| Crystal | Case | Method | Remark | Result |
|---|---|---|---|---|
| V_O–F complex near the a-Al₂O₃/1L-WSe₂ interface | 1.7 Å into the amorphous Al2O3 from interface 1 | r2SCAN+rVV10 | one site in one model; one charge is only metastable; the same calculation in HSE06 missed its lab check | E(+1/0) − E_v, 1L-WSe₂ 1.44 eV |
| interstitial oxygen close to the interface of a-HfO₂ on 1L WSe₂ | 0.1 Å into the monolayer WSe2 from interface 1, bonded to 1 Hf + 1 Se at charge 0, bonded to 3 Hf at charge -2 | HISS | one site in one model; a metastable level in HSE06; includes a wider rearrangement of the stack; not converged with the cell's size; the same calculation in HSE06 missed its lab check | E(0/-1) − E_v, 1L-WSe₂ 0.84 eV |